Calculated properties

4H-SiC (P63mc), W on C's site, 4H polytype, hexagonal (h) C site, charge +3, 1 unpaired electron, W relaxed off the site, like an interstitial beside a vacancy by DFT (PBEsol) (remark: from a small supercell, whose images affect the defect strongly) -> interatomic distance from W to each of its 2 nearest C among the neighbours of W and of its original site 2.17 Å, k_stretch(W–C) for the 2 nearest C neighbouring W or its starting site 11.3 eV/Å², minimum tungsten–silicon separation within the combined coordination environment of W and its starting site 2.25 Å, W–Si bond-stretching force constant (closest Si atom among the neighbours of W and of its original site) 18.8 eV/Å², W–Si distance for the 2nd to 3rd nearest Si atoms among the neighbors of W and of its initial site 2.36 Å, W–Si stretching force constant for the 2nd to 3rd nearest Si atoms among the neighbors of W and of its initial site 12.0 eV/Å²